First-principles data

Crystal; Case; Functional; Remark; Result
tetragonal (P42/nmc) ZrO2 with uncompensated O vacancies on 6.25% of the O sites; stress-free, Zr32O60 cell; r2SCAN; the same calculation in r2SCAN+rVV10 missed its lab check; energy above the polar orthorhombic phase (Pca2_1) 8.3 meV per formula unit
Mo(110), with half a layer of O in threefold hollows (2×1); "Cl atom (in Cl3Hf; bonded to Hf, and to 2 Mo of the surface) of the adsorbed product of the step HfCl4 → HfCl3* + Cl*, coverage 0.89 per nm²"; r2SCAN+rVV10; the product may have lower forms; "Cl-Hf bond distance 2.62 Å; minimum Cl–Mo bond distance to the substrate 2.61 Å; max. Cl-Mo bond length (adsorbate-substrate) 2.86 Å; vertical distance above the highest heavy atom of the adsorbate-free surface 1.3 Å"